DFT results

Calculations on strontium on the indium site (SrIn) in indium gallium zinc oxide (space group #160) (with the pure elements as reservoirs) with HSE06 (remark: not checked against measurements) yield a formation energy at the VBM for charge state +1 of -0.18 eV.
Calculations on an interstitial oxygen atom ($\mathrm{O_{i}}$) in InAl$_{3}$P$_{4}$ (space group #215) (an ordered alloy, in the growth that favours it most, with chemical potentials relative to the elements of -4.52 eV for O) with r2SCAN with HSE06 band edges (remark: a lower state may be missing; not checked against measurements) yield a formation energy at the VBM for charge state 0 of 2.63 eV, a formation energy at the VBM for charge state -2 of 5.88 eV and a formation energy ΔE$_{f}$ with the Fermi level at the center of the bandgap of 2.63 eV.
Calculations on interstitial Fe in InAl3As4 (space group P-43m) (an ordered alloy, in the growth that favours it most, with chemical potentials relative to the elements of 0 eV for Fe) with r2SCAN with HSE06 band edges (remark: a lower state may be missing; not checked against measurements) yield a formation energy at the VBM for charge state +2 of 0.64 eV, a formation energy at the VBM for charge state +1 of 1.22 eV, a formation energy at the VBM for charge state 0 of 2.62 eV, a formation energy at the VBM for charge state -1 of 5.06 eV, a formation energy at the VBM for charge state -2 of 7.44 eV and a formation energy ΔE$_{f}$ with the Fermi level at the center of the bandgap of 2.29 eV.
Calculations on gold on the boron site (AuB) in boron nitride (space group #216) (in the growth that favours it most, with chemical potentials relative to the elements of 0 eV for Au and -1.6 eV for B) with r2SCAN with HSE06 band edges (remark: not converged with the cell's size; not checked against measurements) yield a formation energy at the VBM for charge state +1 of 11.37 eV, a formation energy at the VBM for charge state 0 of 13.26 eV, a formation energy at the VBM for charge state -1 of 16.23 eV, a formation energy at the VBM for charge state -2 of 20.13 eV and a formation energy ΔE$_{f}$ with the Fermi level at the center of the bandgap of 13.26 eV.
With r2SCAN with HSE06 band edges + a polaron self-interaction correction, we obtain for silver on the zinc site (AgZn) in zinc-blende ZnS (space group #216) (in the growth that favours it most, with chemical potentials relative to the elements of -0.17 eV for Ag and -1.93 eV for Zn) (remark: not checked against measurements) a formation energy at the VBM for charge state 0 of 0.94 eV.
With HSE06, we obtain for copper on the carbon site (CuC) in silicon carbodiimide nitride (space group #41) (with the pure elements as reservoirs) (remark: not checked against measurements) a formation energy at the VBM for charge state +1 of 4.80 eV, a formation energy at the VBM for charge state -1 of 8.04 eV, a formation energy at the VBM for charge state -2 of 11.34 eV and a formation energy at the VBM for charge state -3 of 15.34 eV.
With r2SCAN+rVV10 with HSE06 band edges, we obtain for Bi on As's site in Al4Sb3As (space group P-43m) (an ordered alloy, in the growth that favours it most, with chemical potentials relative to the elements of 0 eV for Bi and -1.22 eV for As) (remark: not checked against measurements) a formation energy at the VBM for charge state 0 of -0.12 eV and a formation energy ΔE$_{f}$ with the Fermi level at the center of the bandgap of -0.12 eV.
With r2SCAN with HSE06 band edges, we obtain for an interstitial chromium atom ($\mathrm{Cr_{i}}$) in HZO (space group #2) (an ordered alloy, in the growth that favours it most, with chemical potentials relative to the elements of 0 eV for Cr) (remark: a lower state may be missing; not checked against measurements) a formation energy at the VBM for charge state +2 of -4.39 eV, a formation energy at the VBM for charge state +1 of -0.91 eV, a formation energy at the VBM for charge state 0 of 3.90 eV, a formation energy at the VBM for charge state -1 of 8.80 eV, a formation energy at the VBM for charge state -2 of 14.15 eV and a formation energy at the VBM for charge state -3 of 19.42 eV.